{"compound": "hexagonal V2NAs", "space_group": "P6_3/mmc, #194", "method": "DFT-PBEsol", "C33 [GPa]": 368.9, "C44 [GPa]": 124.6, "ν (Hill average)": 0.299, "longitudinal wave speed c_L in a polycrystal [km/s]": 7.212, "transverse elastic wave velocity in the polycrystal [km/s]": 3.861, "θ_D from the mean sound velocity [K]": 571.1}